Calculated properties

amorphous InGaZnO4 quenched at 270 K/ps, O atom (bonded to 3 In and 2 Zn; 2.92 Å from the defect) at an O vacancy holding one H (charge +1; as H on metal; the missing O was bonded to 2 In and 2 Zn; nearest metals Zn at 2.0 Å, Zn at 2.0 Å, In at 2.1 Å, Zn at 3.2 Å and Ga at 3.3 Å)
functional: LAK on r2SCAN geometries
remark: such values missed their lab check; a learned potential made the glass; includes a lasting rearrangement of the glass
¹⁷O QCC (C_Q): -1.18 MHz